We ran revTPSS on rhombohedral CdZn₃SSe₃ [No. 160] (uniaxial strain ∥ [11̄00]: +1%) and found that its m_e* is 0.11 m_e.